Calculated properties

Si$_{0.75}$Ge$_{0.25}$/Si(110) heterostructure with an interfacial Ge or Si atom replaced by As, 1.19 x 10^14 cm^-2 by r2SCAN meta-GGA (remark: the alloy is an ordered stand-in) -> E(Ge site, 2nd Si$_{0.75}$Ge$_{0.25}$ atomic layer) − E(main interface site) 0.00 eV, ΔE (substituting for Si in bulk Si$_{0.75}$Ge$_{0.25}$, relative to the main interface site) 0.05 eV, ΔE (substituting for Ge in bulk Si$_{0.75}$Ge$_{0.25}$, relative to the main interface site) -0.02 eV
monolayer PdSe2 on Ag(110) by r²SCAN+rVV10 with HSE06 band edges (remark: the sheet didn't stay whole; this method failed a lab check: a barrier's change between two contacts, against spectra) -> Φ$_{Bn}$ 0.73 eV, Φ$_{Bp}$ 1.515 eV
β-gallia-type Al$_2$O$_3$(100) covered by CuPd(110) by r²SCAN+rVV10 with HSE06 band edges -> Φ$_{Bn}$ 2.98 eV
crystalline W$_3$Zn/amorphous Al$_2$O$_3$ interface, interfacial oxygen 2 nm⁻² by r2SCAN meta-GGA (remark: a learned potential made the glass; this method failed its lab check) -> effective work function 4.238 eV
Nb6C5 on AlGaN2(0001) by r²SCAN with HSE06 band edges (remark: this method failed its lab check) -> Φ$_{Bn}$ 2.10 eV, Φ$_{Bp}$ 2.08 eV
MgTa$_2$O$_6$(100) with a SrNb$_4$O$_6$(001) overlayer by r²SCAN+rVV10 with HSE06 band edges (remark: this method failed a lab check: a barrier's change between two metals on one substrate) -> Φ$_{Bn}$ 0.26 eV, Φ$_{Bp}$ 4.18 eV
HgCdTe$_2$(100) [zincblende (110)] on Cu$_3$TaTe$_4$(110) by r²SCAN+rVV10 -> work of separation W$_{sep}$ 0.51 J m⁻², closest atomic contact across the interface 2.48 Å, dipole-induced potential shift at the interface 0.25 eV
Sr$_4$As$_2$O(001) on RuSi(100) by r²SCAN+rVV10 -> work of separation W$_{sep}$ 2.00 J m⁻², closest atomic contact across the interface 2.56 Å, dipole-induced potential shift at the interface -1.64 eV
SrZn$_2$P$_2$(0001) on TiS$_2$(0001) by r²SCAN+rVV10 -> work of separation W$_{sep}$ 0.58 J m⁻², closest atomic contact across the interface 2.63 Å, dipole-induced potential shift at the interface -1.40 eV
P63/mmc MoTe2(0001) on R-3 MgPdF6(0001) by r²SCAN+rVV10 -> work of separation W$_{sep}$ 0.57 J m⁻², closest atomic contact across the interface 2.80 Å, dipole-induced potential shift at the interface -3.47 eV
crystalline TaTiN$_2$/amorphous HfSiO$_4$ interface, interfacial oxygen 2 nm⁻² by r²SCAN with HSE06 band edges (remark: a learned potential made the glass; doubtful) -> Φ$_{Bp}$ 4.208 eV
junction between β-Ga$_{0.75}$Al$_{1.25}$O$_3$ and β-Al$_{1.5}$In$_{0.25}$Ga$_{0.25}$O$_3$, ($\bar{2}$01) orientation, at the in-plane lattice constant of β-Al$_{1.5}$In$_{0.25}$Ga$_{0.25}$O$_3$ by a dielectric-dependent hybrid + SOC -> conduction band discontinuity ΔE$_c$ (positive if higher in β-Al$_{1.5}$In$_{0.25}$Ga$_{0.25}$O$_3$) -0.051 eV, calculated E$_g$(β-Ga0.75Al1.25O3) 6.565 eV, calculated E$_g$(β-Al$_{1.5}$In$_{0.25}$Ga$_{0.25}$O$_3$) 6.357 eV